Simulation summary

Compound & Case & Functional & Remark & Result \\
\hline
clean AlN(10$\bar{1}$0) surface & ordered monolayer of the thiol C7H8S (R-SH → RS* + H*, R = benzyl, H* on a surface anion) & r²SCAN+rVV10 on rev-vdW-DF2 geometries & not checked against measurements; a small difference, which magnifies errors & ΔE$_{rxn}$ per additional molecule for a coverage change from 2.59 to 3.24 nm⁻² (exothermic if negative) -2.9 eV; ΔE$_{rxn}$ per additional molecule for a coverage change from 3.24 to 4.32 nm⁻² (exothermic if negative) -3.3 eV \\
perovskite (CaTiO$_3$)_8 containing 2 Ca-site Na and 2 Ti-site Nb & single stress-free SQS cell, P1, axes a$_{pc}$ ≤ b$_{pc}$ ≤ c$_{pc}$ & LDA & the same calculation in r2SCAN+rVV10 missed its lab check; the perovskite cell's tilts and polarity may come from its cation order; the cell is polar, so this may be a frozen ferroelectric's response & frequency of the a-polarised soft phonon 85 cm⁻¹; soft-mode frequency ω$_s$ in the b direction 84 cm⁻¹; soft-mode frequency along the c axis 108 cm⁻¹; soft-mode share of the a-axis lattice permittivity 0.29; b-axis soft-mode contribution normalized to the b-axis ionic dielectric constant 0.35; soft-mode share of the c-axis lattice permittivity 0.09 \\